HSE06 hybrid DFT run on MgBr2 (R-3m) finished: calculated direct gap E_g^dir = 5.60 eV [experiment: MgBr2 (P-3m1): band gap = 8.2 eV]
HSE06 hybrid DFT run on orthorhombic BaBiAuO₂ (#63) finished: calculated direct gap E_g^dir = 2.33 eV